Calculated properties

* cubic Cd$_{3}$HgS$_{4}$ (space group P$\bar{4}$3m): HSE06 with spin-orbit coupling valley splitting Δ$_{v}$ of the valence band edge at the HSE06 level 0.000 meV, E$_{g}$^dir − E$_{g}$ (HSE06+SOC) 0.00 eV